Compound & Symmetry & System & Functional & Remark & Result \\
\hline
bare Ta(110) & - & O atom (in CO; bonded to C, and to 2 Ta of the surface) of the adsorbed product of the step W(CO)5* → W(CO)4* + CO* (earlier: W(CO)6 dissociates at its bond to CO), coverage 0.81 per nm² & r2SCAN+rVV10 & the product may have lower forms & O-C bond distance 1.34 Å; distance from O to the nearest surface Ta atom 2.18 Å; largest O(adsorbate)–Ta(surface) bond distance 2.21 Å; height above the topmost non-hydrogen atom of the adsorbate-free surface 1.7 Å \\
wurtzite beryllia & - & S diffusing interstitially, path: the lowest for long-range travel along one line, charge +2 & HSE06 & a rival form or path lies close; not checked against measurements & migration volume ΔV_m = ∂E_m/∂P 1.6 Å^3; slope of migration energy vs. tensile biaxial strain in the (001) plane -92 meV/%; minimum strain derivative of the migration barrier over orientations, uniaxial stress along [100] (tensile strain positive) -50 meV/%; upper limit over orientations of the slope of hopping barrier versus tensile strain, uniaxial loading along [100] -14 meV/% \\
β-Ga2O3 & C2/m & Ca on Ga's site next to Zr on Ga's site, charge +1, spin 1/2, on the Ga site with 6 O at a mean 2.00 Å and the Ga site with 6 O at a mean 2.00 Å, about C1 symmetry, nucleus: Ga with 4 O at 1.80 to 1.91 Å, 1.91 Å from the atom with the most spin & HSE06 & - & C_Q(⁶⁹Ga) 37.1 MHz; asymmetry parameter of the electric-field-gradient (EFG) tensor 0.30; site spin magnetisation (Voronoi-cell integration) -0.005 electrons; s-orbital spin population in the atom's PAW sphere -0.004 electrons; atomic p spin population ρ_p (PAW sphere) -0.009 electrons; d-orbital spin population in the atom's PAW sphere 0.005 electrons \\
Ge(110), with one H on each top Ge atom & - & etch step (*Ge)(*GeH)2Ge(NH2) + HCl(g) → (*Ge)(*GeH)GeCl(NH2) + *GeH2 (HCl breaking the Ge-Ge chain bond), 1.36 nm² cell & HSE06-D3(BJ)//r2SCAN+rVV10 & not checked against measurements; a proton is already shared or passed in the adsorbed state & binding energy of the reactant to the surface (negative if bound) -0.67 eV \\
Zn4SeS3 & P-43m & N-for-S substitution, an ordered alloy & DD-RSH-CAM & a charge may not be stable; this method missed its lab check & highest stable charge state 3 e \\
C_O near the a-Al2O3/a-InGa3Zn2O8 interface & - & 1.0 Å into the amorphous InGa3Zn2O8 from interface 1 & TASK & one site in one model; a metastable level in HSE06; the glass itself may hold the carrier; a nearby site is lower; a lower state of another sort isn't counted; includes a wider rearrangement of the stack; an unsure charge correction; the same calculation in HSE06 missed its lab check & thermodynamic charge-state transition energy (+6/+4) measured from the valence band top of amorphous InGa3Zn2O8 2.45 eV \\
hydroxylated monoclinic HfO2(001), with 7.6 bridging OH per nm², then modified (added HF: 5.7 per nm²) & - & recoil ejection of HfF from the surface, kick along the outward normal to the group HfF as a whole, which has 5 Hf-O and 1 Hf-F bonds to the surface and whose Hf lies 1.93 Å below the highest atom, 1.06 nm² cell at 0 K, one trajectory after a recoil of 13.02 eV & r2SCAN molecular dynamics & may be off, as the trajectory didn't conserve energy well & potential energy change ΔV at 200.8 fs along the trajectory 9.48 eV; potential energy change ΔV at 263.8 fs along the trajectory 9.59 eV; potential energy change ΔV at 347.6 fs along the trajectory 8.79 eV; potential energy change ΔV at 435.7 fs along the trajectory 9.59 eV; potential energy change ΔV at 515.44 fs along the trajectory 9.97 eV \\
corundum (aluminium oxide) & - & Ca-for-Al substitution complexed with a F-for-O substitution, in its lowest form at each charge & HSE06 & not checked against measurements & formation enthalpy change ΔH_f of the defect (q = -2, E_F = E_VBM) at -1.5% hydrostatic volumetric strain 435 meV; formation enthalpy change ΔH_f of the defect (q = -2, E_F = E_VBM) at +1.5% hydrostatic volumetric strain -434 meV; ΔE_form (-2% biaxial strain, (001) plane, q = -2, E_F at VBM) 959 meV; ΔE_form (+2% biaxial strain, (001) plane, q = -2, E_F at VBM) -1546 meV; strain-induced shift in formation energy for the lowest-energy defect orientation, uniaxial stress along [100], -1% strain, q = -2, E_F = E_VBM 151 meV; strain-induced shift in formation energy for the lowest-energy defect orientation, uniaxial stress along [100], +1% strain, q = -2, E_F = E_VBM -292 meV \\
pre-reaction complex of the gas-phase protolysis Al(CH3)(OH)Cl + H2O → Al(OH)2Cl + CH4 & - & singlet & r2SCAN-D4//ωB97X-D3(BJ) & not checked against measurements & ΔH(298 K) relative to separated reactants -90.5 kJ mol⁻¹ \\
a-InGaZnO4 with 6.9 surface OH sites per nm² & - & band of the O-H stretch of hydrogen-bonded OH bonded to Ga and In (one mode per cell) at the reacting site after the step O-SiH2(NEt2)* + H2O → O-SiH2(OH)* + HNEt2 (earlier: SiH2(NEt2)2 binds at O-H and loses NEt2 as HNEt2), 1.2 nm² cell & rev-vdW-DF2 & one small patch, and a learned potential made the glass; the product may have lower forms & avg. bond length (stretching bonds) 1.004 Å \\
monoclinic zirconium oxide & P2_1/c & Ga-for-Zr substitution complexed with a F interstitial defect, charge -1, spin 1/2, about C1 symmetry, nucleus: Zr with 8 O at 2.05 to 2.36 Å, 2.22 Å from the atom with the most spin & DD-PBE0 on HSE06 geometries & this charge is never the stable one; the isotropic part lacks core polarization & Zr-91 spin-dipolar hyperfine constant A_dip (A∥ = A_iso + 2A_dip) 0.39 MHz \\
C dangling bond (backed by three C) near the SiO2/diamond(111) interface & - & 0.7 Å into the diamond from interface 2, total charge 0, reaction: C• + H2 → C-H + H & RPBE & one path at one site in one model; not checked against measurements & forward reaction barrier 0.46 eV; reverse energy barrier 0.37 eV; reaction energy ΔE_r (E_FS − E_IS) 0.09 eV \\
bare GaAs(001)c(4×4)α slab & - & reaction InCH3(g) → InCH3* (adsorption of a growth species), 1.28 nm² cell & r2SCAN+rVV10 & not checked against measurements; a bond of the slab itself opens & E_ads (negative for exothermic adsorption) -2.04 eV \\
reaction HF* → F* + H* on Si-terminated PtSi(011) (axes b < a < c) precovered with 5.7 F per nm² & - & 1.58 nm² cell & harmonic transition-state theory on RPBE//rev-vdW-DF2 & the surface itself rearranges; the layer rearranges into a lower form than its reference; counts from the reactant's rearranged layer; the top may be too high, as its layer is in a higher form than the reactant's & decadic logarithm of the forward rate coefficient in s⁻¹ at 200 °C -0.7; decadic logarithm of the forward rate coefficient in s⁻¹ at 300 °C 1.5; decadic logarithm of the forward rate coefficient in s⁻¹ at 400 °C 3.0 \\
Nb4N3 & I4/mmm & Ni diffusing interstitially & PBEsol on r2SCAN geometries & not checked against measurements; a lower path may be missing & migration energy in the (001) plane 3.70 eV; E_m (3D), upper bound 4.61 eV; highest saddle-point energy along the Ni diffusion path relative to bulk Ni 5.60 eV \\
bare Rh(111) & - & ordered monolayer of the phosphonic acid C18H39O3P (R-PO(OH)2 → RPO3* + H2, R = octadecyl), 3.22 molecules per nm², 1 per cell & r2SCAN+rVV10 on rev-vdW-DF2 geometries & not checked against measurements & per-molecule reaction energy ΔE_r (from the uncoated surface and gaseous reactant, ΔE_r < 0 favorable) -2.48 eV; work function Φ of the uncoated substrate 5.25 eV \\
Ta(N(CH3)2) adsorbed on Al-terminated Al3Ta(110) precovered with 17.2 Al per nm² & - & 1.4 nm² cell & rev-vdW-DF2 & this method missed its lab check on clean surfaces; the surface itself rearranges; an adsorbed state may be short-lived & energy of formation from Ta(s), CH4(g), NH3(g) and H2(g) 2.15 eV; change in adsorbate binding energy from the clean surface (positive = weakened, negative = strengthened) -0.31 eV \\
4H-silicon carbide & - & vanadium-for-Si substitution complexed with a H interstitial defect, 4H polytype, charge -1, spin 1/2, on the hexagonal site of Si, about Cs symmetry, nucleus: Si with 4 C at 1.85 to 1.89 Å, 3.09 Å from the atom with the most spin, mean of 2 alike & HSE06 & a mean over unlike nuclei or directions & site spin magnetisation (Voronoi-cell integration) 0.004 electrons; s-orbital spin population in the atom's PAW sphere 0.002 electrons; atomic p spin population ρ_p (PAW sphere) 0.003 electrons; d-orbital spin population in the atom's PAW sphere -0.001 electrons \\
bare Cu(110) & - & ordered monolayer of the thiol C10H5F17S (R-SH → RS* + ½ H2, R = 1H,1H,2H,2H-perfluorodecyl) & rev-vdW-DF2 & not checked against measurements; without the metal adatoms that real thiolates bind; a thicker slab binds a little more weakly; a small difference, which magnifies errors & energy change per molecule added on taking the packing density from 2.79 to 3.19 per nm² (negative if energy is released) -1.8 eV; energy change per molecule added on taking the packing density from 3.19 to 3.72 per nm² (negative if energy is released) -1.9 eV \\
a Si vacancy with added 4 H near the interface of SiO2 on the polar faces of 4H-SiC & - & 0.7 Å into the 4H-SiC from interface 1, the Si face, (0001), of 4H-SiC against SiO2 & HSE06 & one site in one model; its depth differs with its charge; this method missed its lab check & isotropic C-13 HFC of the atom with the most spin, q = +1 120.6 MHz \\
a-GaZnO (Ga:Zn = 1:5) & - & O atom (neighbours Zn at 1.91 Å (which has 4 O), Zn at 1.95 Å (4 O), Zn at 1.99 Å (4 O), Zn at 2.05 Å (4 O)), defect-free, quenched sample 7 & r²SCAN & not checked against measurements; a learned potential made the glass & initial-state contribution to the O 1s binding energy shift from the average over O atoms in the defect-free film 0.03 eV \\
hafnium orthosilicate (HfSiO4) & I4_1/amd & P-for-Si substitution complexed with a Si-on-Hf antisite, charge 0, spin 1/2, about C1 symmetry, nucleus: O with 2 Si at 1.66 to 1.78 Å and 1 Hf at 2.36 Å, 1.78 Å from the atom with the most spin & HSE06 & - & atomic p spin population ρ_p (PAW sphere) 0.036 electrons \\
amorphous In3GaZn2O8 capped with amorphous Al2O3 & - & added F atom (bonded to 1 Al at 1.83 Å and 1 Ga at 1.95 Å with an angle of 133°; 0.7 Å into the amorphous In3GaZn2O8 from the interface) at an O vacancy with added 2 F (charge 0; 0.7 Å into the amorphous In3GaZn2O8 from the interface) in a stack & PBEsol ΔSCF on HSE06 geometries & atoms' shifts narrowly missed their lab check; one small model of the interface & F 1s photoelectron binding energy E_b (from the a-In3GaZn2O8 valence-band top, scale anchored to one experimental line) 683.89 eV \\
OH⁻-induced Si-H bond rupture in the Si(GeH3)3-H cluster of SiGe, with N(CH3)4⁺, in water & - & 3 further explicit waters, etchant at 1 mol/L, its parts already together, associative path & LC-ωPBE-D3(BJ)/SMD//B3LYP-D4 & this method missed its lab check & complexation free energy at 25 °C (reactant complex minus separated reactants) 19.4 kJ mol⁻¹; relative Gibbs energy of TS1 (Si-O formation, 25 °C, separated reactants taken as zero) 51.1 kJ mol⁻¹; Gibbs free energy of the intermediate (adduct) relative to the separated reactants at 25 °C 38.6 kJ mol⁻¹; ΔG‡ of TS2 (Si–H scission with H transfer, 25 °C) measured from the separated reactants 81.0 kJ mol⁻¹; Gibbs energy ΔG of the post-reactive complex relative to the reactants at infinite separation (25 °C) -57.9 kJ mol⁻¹ \\